Simulation summary

MgNiCo2O4 (space group C2/m, #12) was studied in r2SCAN+U, where its maximum atomic magnetic moment μ_max equals 2.60 Bohr magnetons, its magnetization equals 0.62 T and its energy advantage of parallel spin alignment over the best alternative arrangement equals -58 meV per magnetic atom.

Within DFT (r2SCAN), Yb2FeP2 (space group Ibam, #72) is found to have a maximum atomic magnetic moment μ_max of 2.79 Bohr magnetons, a magnetization of 0.00 T, a magnitude of the spin polarisation of the Fermi-level density of states of 0.0 % and an energy advantage of parallel spin alignment over the best alternative arrangement of -18 meV per magnetic atom.

Within DFT (r2SCAN), KMoS2 (space group P2/c, #13) is found to have a maximum atomic magnetic moment μ_max of 1.90 Bohr magnetons and a magnetization of 0.00 T.

MnTiO4 (space group I41/a, #88) was studied in DFT (r2SCAN), where its maximum atomic magnetic moment μ_max equals 2.44 Bohr magnetons, its magnetization equals 0.00 T and its energy advantage of parallel spin alignment over the best alternative arrangement equals -14 meV per magnetic atom.

NaTiCl4 (space group Cmcm) was studied in r2SCAN+rVV10, where its maximum atomic magnetic moment μ_max equals 0.79 Bohr magnetons, its magnetization equals 0.00 T and its energy advantage of parallel spin alignment over the best alternative arrangement equals -26.4 meV per magnetic atom.

Within DFT (r2SCAN), ReCoIr6 (space group P4/nmm, #129) is found to have a maximum atomic magnetic moment μ_max of 2.10 Bohr magnetons, a magnetization of 0.00 T, a magnitude of the spin polarisation of the Fermi-level density of states of 0.0 % and an energy advantage of parallel spin alignment over the best alternative arrangement of -2 meV per magnetic atom.

Within DFT (r2SCAN), EuRh2Cd2 (space group I4/mmm, #139) is found to have a maximum atomic magnetic moment μ_max of 6.73 Bohr magnetons, a magnetization of 0.73 T, a magnitude of the spin polarisation of the Fermi-level density of states of 65 % and an energy advantage of parallel spin alignment over the best alternative arrangement of 1 meV per magnetic atom.

Within DFT (r2SCAN), LiCr2F6 (space group C2/c, #15) is found to have a maximum atomic magnetic moment μ_max of 3.12 Bohr magnetons, a magnetization of 0.82 T and an energy advantage of parallel spin alignment over the best alternative arrangement of 2.9 meV per magnetic atom.

Within DFT (r2SCAN), SrNiIr (space group Imma, #74) is found to have a maximum atomic magnetic moment μ_max of 0.30 Bohr magnetons, a magnetization of 0.07 T, a magnitude of the spin polarisation of the Fermi-level density of states of 4 % and an energy advantage of parallel spin alignment over the best alternative arrangement of 5 meV per magnetic atom.

Within r2SCAN+rVV10, EuICl (space group P4/nmm) is found to have a maximum atomic magnetic moment μ_max of 6.89 Bohr magnetons, a magnetization of 0.90 T and an energy advantage of parallel spin alignment over the best alternative arrangement of 1 meV per magnetic atom.

KCo4O8 (space group I4/m) was studied in DFT (r2SCAN) (remark: the magnetic order is undecided), where its maximum atomic magnetic moment μ_max equals 0.51 Bohr magnetons, its magnetization equals 0.00 T, its magnitude of the spin polarisation of the Fermi-level density of states equals 0.0 % and its energy advantage of parallel spin alignment over the best alternative arrangement equals -2 meV per magnetic atom.

Ag2LaO4 (space group I41/a) was studied in DFT (PBE), where its maximum atomic magnetic moment μ_max equals 0.13 Bohr magnetons, its magnetization equals 0.08 T, its magnitude of the spin polarisation of the Fermi-level density of states equals 3 % and its energy advantage of parallel spin alignment over the best alternative arrangement equals 4 meV per magnetic atom.

lithium nickel oxide (LiNiO2) (space group P2/c, #13) was studied in PBE+U, where its maximum atomic magnetic moment μ_max equals 1.63 Bohr magnetons, its magnetization equals 0.33 T, its magnitude of the spin polarisation of the Fermi-level density of states equals 100 % and its energy advantage of parallel spin alignment over the best alternative arrangement equals 8 meV per magnetic atom.

Within r2SCAN+U, CuCrO4 (space group C2/c) is found to have a maximum atomic magnetic moment μ_max of 0.61 Bohr magnetons, a magnetization of 0.00 T and an energy advantage of parallel spin alignment over the best alternative arrangement of -1 meV per magnetic atom.

CsMnVO4 (space group F-43m) was studied in DFT (r2SCAN), where its maximum atomic magnetic moment μ_max equals 3.77 Bohr magnetons, its magnetization equals 0.00 T and its energy advantage of parallel spin alignment over the best alternative arrangement equals -17 meV per magnetic atom.

Hf5MnTe2 (space group I4/mcm, #140) was studied in r2SCAN+rVV10, where its maximum atomic magnetic moment μ_max equals 2.78 Bohr magnetons, its magnetization equals 0.00 T, its magnitude of the spin polarisation of the Fermi-level density of states equals 0.0 % and its energy advantage of parallel spin alignment over the best alternative arrangement equals -12 meV per magnetic atom.